Sn3N4 (P31c), C substituting for N (site 4 of 4), 1 in 16 / PBE / net spin moment of the cell: 1 μB / largest spin moment on one atom: 0.886 μB
dichromium trisulfide (R-3), neutral missing chromium atom (site 2 of 3), 30-atom cell / PBEsol (remark: doubtful: the moment doesn't fit the electron count, so bands are partly filled on this k-mesh) / net spin moment of the cell: 1.684 μB / largest spin moment on one atom: 2.341 μB
tetradymite-type Sb2SeTe2, titanium substitutional on antimony, 12.5% Ti / PBE+D3(BJ) / net spin moment of the cell: 0.922 μB / largest spin moment on one atom: 0.680 μB
SnNiO2Cl2 (Pmm2), neutral missing nickel atom, 24-atom cell / rev-vdW-DF2 (remark: doubtful: the moment doesn't fit the electron count, so bands are partly filled on this k-mesh) / net spin moment of the cell: 3.333 μB / largest spin moment on one atom: 1.449 μB
Al2Ga3P4As (Imm2), neutral missing gallium atom (next to 1 As and 3 P), 30-atom cell / optB88-vdW (remark: doubtful: the moment doesn't fit the electron count, so bands are partly filled on this k-mesh) / net spin moment of the cell: 1.11 μB / largest spin moment on one atom: 0.334 μB
MgZn2O3 (P3m1), neutral Zn vacancy (site 2 of 4), 36-atom cell / PBEsol (remark: doubtful: the moment doesn't fit the electron count, so bands are partly filled on this k-mesh) / net spin moment of the cell: 1.75 μB / largest spin moment on one atom: 0.397 μB
bismuth oxysulphide (I4/mmm), phosphorus substitutional on oxygen, 1 in 10 / PBEsol (remark: doubtful) / net spin moment of the cell: 0.203 μB / largest spin moment on one atom: 0.043 μB
Mg2GeHfO6 (R3), neutral Ge vacancy, 40-atom cell / r2SCAN / net spin moment of the cell: 4 μB / largest spin moment on one atom: 0.635 μB